Computed values

Task: estimate the DFT (LDA) result for Pt$_{10}$Se$_{15}$STe$_4$ in P1.
Answer: density of states within about 0.4 eV of the Fermi energy 0.306 states/eV per atom

Task: estimate the DFT (LDA) result for Ag8CuIn3 in P3m1.
Answer: density of states within about 0.4 eV of the Fermi energy 0.294 states/eV per atom

Task: estimate the r2SCAN+rVV10 result for a neutral C self-interstitial in Ta$_5$CrC$_6$ in P$\bar{1}$ (36-atom supercell).
Answer: density of states within about 0.4 eV of the Fermi energy 0.282 states/eV per atom, spin polarisation of the electronic states near the Fermi level 4.54 %, total magnetic moment per cell 6.82 Bohr magnetons and largest on-site spin moment 2.389 Bohr magnetons

Q: What does DFT (PBEsol) give for neutral antisite Ag on the Sn sublattice (site 2 of 3) in La$_2$AgAu$_3$Sn$_4$ in P$\bar{4}$m2 (30-atom supercell)?
A: The density of states within about 0.4 eV of the Fermi energy is 0.387 states/eV per atom.

Q: What does r2SCAN+SOC give for a Ga substitutional on In in Pd$_2$InSb in P$\bar{6}$m2 (1-in-8 replacement)?
A: The density of states within about 0.4 eV of the Fermi energy is 0.467 states/eV per atom.

Q: What does HSEsol give for an In substitutional on Ta in C15 TaV$_2$ in Fd$\bar{3}$m (1-in-8 replacement)?
A: The density of states within about 0.4 eV of the Fermi energy is 0.691 states/eV per atom.

Q: What does mBEEF give for a La substitutional on Sr (site 2 of 2) in BaSr$_2$Cu in R3m (1-in-14 replacement)?
A: The density of states within about 0.4 eV of the Fermi energy is 1.053 states/eV per atom.

Task: estimate the hybrid DFT (HSE06) result for a Pb substitutional on Al (site 1 of 2) in Ni$_9$Al$_3$C in P4/mmm (Pb doping level: 8.33%) (remark: doubtful: the average over energy may be far from the value at the Fermi level itself, and can even change the other way).
Answer: density of states within about 0.4 eV of the Fermi energy 0.357 states/eV per atom

Q: What does HSE12s give for the neutral Pd vacancy (site 1 of 3) in LaPd$_6$Cu$_6$ in C2/m (26-atom supercell)?
A: The density of states within about 0.4 eV of the Fermi energy is 0.242 states/eV per atom.

Task: estimate the DFT (r2SCAN) result for a neutral Ti-on-Co antisite in Ti13Co2 in P-1 (30-atom cell).
Answer: density of states within about 0.4 eV of the Fermi energy 1.131 states/eV per atom

Q: What does r2SCAN+rVV10 give for a Ru substitutional on Co (site 1 of 4) in Fe$_8$Co$_7$Ni in Fmmm (1-in-14 replacement)?
A: The density of states within about 0.4 eV of the Fermi energy is 0.568 states/eV per atom, the spin polarisation of the electronic states near the Fermi level is -50.90 %, the total magnetic moment per cell is 74.93 Bohr magnetons and the largest on-site spin moment is 3.124 Bohr magnetons.

Task: estimate the hybrid DFT (HSE06) result for the neutral In vacancy (next to 8 Hf and 4 In) in Hf$_5$In$_3$ in Cmmm (32-atom supercell).
Answer: density of states within about 0.4 eV of the Fermi energy 0.605 states/eV per atom

Q: What does rev-vdW-DF2 give for In substituting for Mg (next to 2 Ag, 9 Mg and 3 Rh) in Mg3RhAg in C2/c (1 in 18)?
A: The density of states within about 0.4 eV of the Fermi energy is 0.406 states/eV per atom.

Task: estimate the TPSS result for a neutral Ti self-interstitial in Ti$_4$N$_3$ in Cmmm (28-atom supercell).
Answer: density of states within about 0.4 eV of the Fermi energy 0.492 states/eV per atom

Task: estimate the r2SCAN+D3(BJ)-ATM result for LaPt2Zn2 in I4/mmm.
Answer: density of states within about 0.4 eV of the Fermi energy 0.423 states/eV per atom

Q: What does vdW-DF3-opt1 give for the NiBi$_2$ (110) surface in Pa$\bar{3}$ (film 6.9 angstroms in thickness)?
A: The density of states within about 0.4 eV of the Fermi energy is 0.531 states/eV per atom.

Q: What does SOGGA give for V6NiPt3 in Amm2?
A: The density of states within about 0.4 eV of the Fermi energy is 0.893 states/eV per atom.

Q: What does vdW-DF-cx give for Nb$_3$Au in Pm$\bar{3}$n?
A: The density of states within about 0.4 eV of the Fermi energy is 1.180 states/eV per atom.

Q: What does DFT (r2SCAN) give for a Cu substitutional on Mn in MnPtNi$_2$ in I$\bar{4}$m2 (1-in-8 replacement)?
A: The density of states within about 0.4 eV of the Fermi energy is 0.894 states/eV per atom, the spin polarisation of the electronic states near the Fermi level is -52.86 % and the largest on-site spin moment is 3.849 Bohr magnetons.

Task: estimate the DFT (PBEsol) result for neutral antisite Si on the Ga sublattice (4-fold site) in La$_2$Pd$_4$Ga$_3$Si in C222 (30-atom supercell).
Answer: density of states within about 0.4 eV of the Fermi energy 0.588 states/eV per atom

Q: What does DFT (PBEsol) give for a C substitutional on N in Ca$_2$RhPdN in P4/mmm (1-in-6 replacement)?
A: The density of states within about 0.4 eV of the Fermi energy is 0.439 states/eV per atom.

Task: estimate the DFT (LDA) result for Cr$_5$Te$_6$Se$_2$ in C2/m.
Answer: density of states within about 0.4 eV of the Fermi energy 0.459 states/eV per atom, spin polarisation of the electronic states near the Fermi level 71.20 % and largest on-site spin moment 3.428 Bohr magnetons

Task: estimate the DFT (PBEsol) result for Y4IrTe3 in Cmmm.
Answer: density of states within about 0.4 eV of the Fermi energy 0.618 states/eV per atom

Q: What does DFT (PBEsol) give for neutral antisite Bi on the Pt sublattice in PtBiSb in P2$_1$3 (24-atom supercell)?
A: The density of states within about 0.4 eV of the Fermi energy is 0.400 states/eV per atom.